DFT results

According to N12, Nb4ZnAlC2 (P-6m2) has a volume of 14.3 Å^3/atom.
According to PET-OMAD-S (machine-learned potential), CsTaOBrCl3 (P1) (remark: without LO-TO splitting) has an ω_max(Γ) of 512 cm-1.